| Crystal | System | Theory | Remark | ¹⁷O quadrupolar coupling constant C_Q [MHz] |
|---|---|---|---|---|
| amorphous InGaZnO4 of low density (5.53 g/cm³) | O atom (bonded to 1 In, 1 Ga and 1 Zn at 1.83 to 2.16 Å), defect-free, quenched sample 7 | LAK on r²SCAN geometries | such values missed their lab check; a learned potential made the glass | 3.68 |